Simulation summary

According to r²SCAN on HSE06 geometries, a pair made of Sn substituting for Hf and C substituting for O in baddeleyite-type hafnium oxide (charge -1, spin 1/2, on the O site with 4 Hf at a mean 2.20 Å, about C1 symmetry, nucleus: Hf with 6 O at 2.06 to 2.27 Å and 1 C at 2.28 Å, 2.28 Å from the atom with the most spin) (remark: this charge is never the stable one; the isotropic part lacks core polarization) has an isotropic ¹⁷⁷Hf hyperfine coupling a of -18.1 MHz and an axial ¹⁷⁷Hf hyperfine coupling b (A∥ = a + 2b) of -0.82 MHz.